Computed values

| crystal | symmetry | method | magnetic moment [μB/atom] |
|---|---|---|---|
| Li2ZnO2 | P2_1/m | r2SCAN | 0.00 |